{"formula": "Cu2NbPt", "sg": "#123", "case": "on the lattice of NbRu2Pt", "xc": "DFT (PBEsol)", "ab-plane ρ × λ [10⁻¹⁶ Ω m²]": 6.002, "ρλ product along [001] [10⁻¹⁶ Ω m²]": 9.681}
{"formula": "ω-Zr", "sg": "#191", "xc": "DFT (PBEsol)", "ab-plane ρ × λ [10⁻¹⁶ Ω m²]": 12.04, "ρλ product along [001] [10⁻¹⁶ Ω m²]": 12.82}
{"formula": "NTi", "sg": "#194", "case": "started as NiAs type", "xc": "DFT (r2SCAN)", "ab-plane ρ × λ [10⁻¹⁶ Ω m²]": 18.46, "ρλ product along [001] [10⁻¹⁶ Ω m²]": 6.218, "E − E_rocksalt [meV atom⁻¹]": 232.7}
{"formula": "AlCu3", "sg": "#123", "xc": "DFT (PBEsol)", "ab-plane ρ × λ [10⁻¹⁶ Ω m²]": 6.999, "ρλ product along [001] [10⁻¹⁶ Ω m²]": 7.261}
{"formula": "As2BaZr2", "sg": "#139", "xc": "DFT (PBEsol)", "ab-plane ρ × λ [10⁻¹⁶ Ω m²]": 14.07, "ρλ product along [001] [10⁻¹⁶ Ω m²]": 18.94, "Poisson's ratio (Voigt–Reuss–Hill average)": 0.249, "longitudinal wave velocity of the polycrystalline aggregate [km/s]": 3.856, "v_t (polycrystal) [km/s]": 2.228, "Debye temperature (elastic) [K]": 250.9}
{"formula": "Zn3Ir", "sg": "I4/mmm", "xc": "DFT (r2SCAN)", "ab-plane ρ × λ [10⁻¹⁶ Ω m²]": 12.62, "ρλ product along [001] [10⁻¹⁶ Ω m²]": 11.63}
{"formula": "trigonal BaSi2", "sg": "P-3m1", "xc": "DFT (PBEsol)", "ab-plane ρ × λ [10⁻¹⁶ Ω m²]": 19.14, "ρλ product along [001] [10⁻¹⁶ Ω m²]": 25.99}
{"formula": "TaMo2W3", "sg": "P4/mmm", "xc": "DFT (PBEsol)", "ab-plane ρ × λ [10⁻¹⁶ Ω m²]": 8.306, "ρλ product along [001] [10⁻¹⁶ Ω m²]": 8.633, "Poisson's ratio (Voigt–Reuss–Hill average)": 0.304, "longitudinal wave velocity of the polycrystalline aggregate [km/s]": 5.359, "v_t (polycrystal) [km/s]": 2.844, "Debye temperature (elastic) [K]": 376.7}
{"formula": "AgBaCa2", "sg": "#123", "xc": "DFT (r2SCAN)", "ab-plane ρ × λ [10⁻¹⁶ Ω m²]": 19.48, "ρλ product along [001] [10⁻¹⁶ Ω m²]": 22.29}
{"formula": "Heusler ScPd2Sn", "sg": "Fm-3m", "case": "+2% uniaxial strain along [001]", "xc": "DFT (PBEsol)", "ab-plane ρ × λ [10⁻¹⁶ Ω m²]": 14.29, "ρλ product along [001] [10⁻¹⁶ Ω m²]": 13.69, "ΔE vs. the undeformed cell [meV atom⁻¹]": 0.771, "uniaxial stress σ (positive in tension) [GPa]": 0.712}
{"formula": "Pd3Sn", "sg": "I4/mmm", "xc": "DFT (PBEsol)", "ab-plane ρ × λ [10⁻¹⁶ Ω m²]": 13.57, "ρλ product along [001] [10⁻¹⁶ Ω m²]": 7.596}
{"formula": "Cu3MoZn2", "sg": "#123", "xc": "DFT (PBEsol)", "ab-plane ρ × λ [10⁻¹⁶ Ω m²]": 6.659, "ρλ product along [001] [10⁻¹⁶ Ω m²]": 12.95, "Poisson's ratio (Voigt–Reuss–Hill average)": 0.351, "longitudinal wave velocity of the polycrystalline aggregate [km/s]": 5.077, "v_t (polycrystal) [km/s]": 2.433, "Debye temperature (elastic) [K]": 350.0}
{"formula": "La3Ag", "sg": "P4/mmm", "xc": "DFT (r2SCAN)", "ab-plane ρ × λ [10⁻¹⁶ Ω m²]": 9.989, "ρλ product along [001] [10⁻¹⁶ Ω m²]": 15.74}
{"formula": "MgY2Zn", "sg": "#123", "xc": "DFT (r2SCAN)", "ab-plane ρ × λ [10⁻¹⁶ Ω m²]": 19.87, "ρλ product along [001] [10⁻¹⁶ Ω m²]": 12.35}
{"formula": "ScZnZr2", "sg": "#99", "case": "on the lattice of MgScZr2", "xc": "DFT (r2SCAN)", "ab-plane ρ × λ [10⁻¹⁶ Ω m²]": 13.45, "ρλ product along [001] [10⁻¹⁶ Ω m²]": 36.42}
{"formula": "C2NbV", "sg": "#187", "xc": "DFT (PBEsol)", "ab-plane ρ × λ [10⁻¹⁶ Ω m²]": 10.65, "ρλ product along [001] [10⁻¹⁶ Ω m²]": 5.666}
{"formula": "TiMoNi", "sg": "I4mm", "xc": "AM05", "ab-plane ρ × λ [10⁻¹⁶ Ω m²]": 9.451, "ρλ product along [001] [10⁻¹⁶ Ω m²]": 16.04}
{"formula": "CHf2Sb", "sg": "#166", "case": "on the lattice of Ti2CSb", "xc": "DFT (r2SCAN)", "ab-plane ρ × λ [10⁻¹⁶ Ω m²]": 8.551, "ρλ product along [001] [10⁻¹⁶ Ω m²]": 17.89}
{"formula": "GaLaZn3", "sg": "#107", "xc": "DFT (PBEsol)", "ab-plane ρ × λ [10⁻¹⁶ Ω m²]": 13.76, "ρλ product along [001] [10⁻¹⁶ Ω m²]": 12.73, "Poisson's ratio (Voigt–Reuss–Hill average)": 0.257, "longitudinal wave velocity of the polycrystalline aggregate [km/s]": 4.499, "v_t (polycrystal) [km/s]": 2.572, "Debye temperature (elastic) [K]": 319.7}
{"formula": "Ta2AgCu", "sg": "P4mm", "xc": "DFT (PBEsol)", "ab-plane ρ × λ [10⁻¹⁶ Ω m²]": 6.978, "ρλ product along [001] [10⁻¹⁶ Ω m²]": 15.84}
{"formula": "CuLa2N2", "sg": "#139", "xc": "DFT (PBEsol)", "ab-plane ρ × λ [10⁻¹⁶ Ω m²]": 16.89, "ρλ product along [001] [10⁻¹⁶ Ω m²]": 22.27, "Poisson's ratio (Voigt–Reuss–Hill average)": 0.271, "longitudinal wave velocity of the polycrystalline aggregate [km/s]": 5.184, "v_t (polycrystal) [km/s]": 2.905, "Debye temperature (elastic) [K]": 375.4}
{"formula": "AlTaTi", "sg": "#129", "xc": "DFT (PBEsol)", "ab-plane ρ × λ [10⁻¹⁶ Ω m²]": 6.553, "ρλ product along [001] [10⁻¹⁶ Ω m²]": 45.97, "Poisson's ratio (Voigt–Reuss–Hill average)": 0.316, "longitudinal wave velocity of the polycrystalline aggregate [km/s]": 4.991, "v_t (polycrystal) [km/s]": 2.589, "Debye temperature (elastic) [K]": 337.4}
{"formula": "AgNi2W", "sg": "#123", "xc": "DFT (r2SCAN)", "ab-plane ρ × λ [10⁻¹⁶ Ω m²]": 8.341, "ρλ product along [001] [10⁻¹⁶ Ω m²]": 10.65}
{"formula": "BaY", "sg": "#187", "xc": "GAM", "ab-plane ρ × λ [10⁻¹⁶ Ω m²]": 18.93, "ρλ product along [001] [10⁻¹⁶ Ω m²]": 17.86}